HSE06 predicts that V_Zr× (20-fold site) in ZrCuAl₂ (C2/m) (36-atom supercell, referenced to the pure elements) (remark: doubtful: it includes the strain energy of another functional's geometry) has a defect formation enthalpy ΔHf of 3.21 eV.
SOGGA predicts that a neutral Hf vacancy (6-fold site) in Hf5IrGa2 (Fmmm) (32-atom cell, from the pure elements) (remark: doubtful: it includes the strain energy of another functional's geometry) has a defect formation enthalpy ΔHf of 3.07 eV.
BLYP gives a neutral vanadium antisite on the Ta site in TaVAl (Imma) (36-atom supercell, referenced to the pure elements) (remark: doubtful: it includes the strain energy of another functional's geometry) a defect formation enthalpy ΔHf of 0.48 eV.
HSE06 gives a neutral Ge interstitial in Cd4Sn5GeO16 (P-1) (26-atom cell, from the pure elements) a defect formation enthalpy ΔHf of 1.18 eV.
LDA predicts that a neutral S vacancy (site 3 of 5) in Hf2ZrTi2S10 (P-3m1) (45-atom cell, from the pure elements) (remark: doubtful: it includes the strain energy of another functional's geometry) has a defect formation enthalpy ΔHf of 4.02 eV.
PET-OMat-S (machine-learned potential) predicts that Hᵢ× in MgRuNiGa (Pmmm) (32-atom supercell, referenced to the pure elements) has a defect formation enthalpy ΔHf of 0.00 eV.
PBEsol gives V_S× (site 1 of 2) in K₂PdS₂ (Cmc2₁) (30-atom supercell, referenced to the pure elements) a defect formation enthalpy ΔHf of 2.56 eV.
r2SCAN gives Pd_Se× (next to 3 Pd) in Pd₂SnTe₃Se₃ (Cm) (27-atom supercell, referenced to the pure elements) (remark: doubtful: it includes the strain energy of another functional's geometry) a defect formation enthalpy ΔHf of -0.16 eV.
MS-B86bl predicts that v_V× (site 2 of 3) in Ti₅V₃C₄ (Cm) (36-atom supercell, referenced to the pure elements) (remark: doubtful: it includes the strain energy of another functional's geometry) has a defect formation enthalpy ΔHf of 4.47 eV.
PET-OMat-S (machine-learned potential) predicts that Agᵢ× in Au₄Ag₇Sb (C2/m) (36-atom supercell, referenced to the pure elements) has a defect formation enthalpy ΔHf of 2.10 eV.
vdW-DF predicts that Yᵢ× in Y₃Zn₂Si₄ (C2/m) (27-atom supercell, referenced to the pure elements) (remark: doubtful: it includes the strain energy of another functional's geometry) has a defect formation enthalpy ΔHf of 4.51 eV.
LDA gives V_S× (site 1 of 3) in TaW₃S₃Se₅ (Pm) (24-atom supercell, referenced to the pure elements) (remark: doubtful: it includes the strain energy of another functional's geometry) a defect formation enthalpy ΔHf of 3.74 eV.
PBEsol predicts that a neutral S vacancy (next to 6 Y) in MgY2S3 (P-3m1) (24-atom cell, from the pure elements) has a defect formation enthalpy ΔHf of 4.64 eV.
PBEsol predicts that a neutral Se vacancy (site 3 of 3) in CsAgPSe3 (P21/c) (24-atom cell, from the pure elements) has a defect formation enthalpy ΔHf of 0.78 eV.
SevenNet-l3i5 (machine-learned potential) gives V_Si× in YPd₇Si₂ (I4/mmm) (30-atom supercell, referenced to the pure elements) a defect formation enthalpy ΔHf of 2.93 eV.
LDA gives a neutral As-on-Al antisite (next to 2 As and 2 Sb) in In4Al4As3Sb5 (Fmm2) (32-atom cell, from the pure elements) (remark: doubtful: it includes the strain energy of another functional's geometry) a defect formation enthalpy ΔHf of 1.64 eV.
HSE06 predicts that V_Ga× (site 2 of 3) in MgLa₂Au₃Ga₄ (P4̄m2) (30-atom supercell, referenced to the pure elements) (remark: doubtful: it includes the strain energy of another functional's geometry) has a defect formation enthalpy ΔHf of 1.60 eV.
r2SCAN gives Sn_Ge× in SnGe₂SiO₈ (Cmmm) (24-atom supercell, referenced to the pure elements) (remark: doubtful) a defect formation enthalpy ΔHf of 0.50 eV.
SevenNet-0 (machine-learned potential) predicts that Hfᵢ× in Hf₃TiO₈ (P4̄3m) (24-atom supercell, referenced to the pure elements) has a defect formation enthalpy ΔHf of 3.69 eV.
r2SCAN gives a neutral Ni vacancy in Co6PtNi2Al3 (C2/m) (24-atom cell, from the pure elements) (remark: doubtful) a defect formation enthalpy ΔHf of 1.16 eV.
MACE-MPA-0 (machine-learned potential) predicts that V_Al× (next to 6 Al, 3 Mo, 1 Ta and 2 Ti) in TiTaMo₂Al₈ (Imm2) (36-atom supercell, referenced to the pure elements) has a defect formation enthalpy ΔHf of 1.88 eV.
r2SCAN predicts that V_Co× (next to 8 Co and 4 Ir) in TiIrCo₆ (P4/mmm) (32-atom supercell, referenced to the pure elements) (remark: doubtful) has a defect formation enthalpy ΔHf of 1.60 eV.
PBEsol predicts that Sc_Ba× in Ba₂ScHfO₆ (Fm3̄m) (30-atom supercell, referenced to the pure elements) has a defect formation enthalpy ΔHf of -1.69 eV.
PBEsol predicts that v_W× in V₂W (I4/mmm) (in the vanadium-rich limit, using a cell of 27 atoms) has a defect formation enthalpy ΔHf of 3.31 eV.